DFT results

1. CSe2 [Pbcn], at 6 GPa: r2SCAN+D4 calculated band gap Eg 1.04 eV
2. Ga4ScTa2 [I4/mmm], -1.5% equibiaxial strain in (001): hybrid DFT (HSE06) calculated band gap Eg 0.00 eV
3. RhNiAl2 [Fm-3m]: DFT (r2SCAN) calculated band gap Eg 0.00 eV
4. GeO10SnZr3 [R3m]: DFT (PBEsol) calculated band gap Eg 1.58 eV
5. Ge2Mn2Tm [I4/mmm]: hybrid DFT (HSE06) calculated band gap Eg 0.00 eV
6. Nb2O5 [Pnma]: hybrid DFT (HSE06) calculated band gap Eg 4.32 eV; vs experimental value: Nb2O5 (phase not stated): band gap 3.4 eV (approximate)
7. S2Se2TiW [P-3m1], +0.5% equibiaxial strain in (0001): HISS calculated band gap Eg 0.00 eV
8. Al5As3PSb [Imm2]: MS-PBEl calculated band gap Eg 1.40 eV
9. Fe3CoMn2 [C2/m], +0.8% biaxial strain in the (001) plane: HSEsol calculated band gap Eg 0.00 eV
10. CGe5Si10 [P3m1], +2% equibiaxial strain in (0001): DFT (r2SCAN) calculated band gap Eg 0.00 eV
11. Bi3In3SSe7 [R3m], +2.25% equibiaxial strain in (11-20): LAK calculated band gap Eg 0.00 eV
12. AlCoIr [F-43m], parallel spins: DFT (PBEsol) calculated band gap Eg 0.00 eV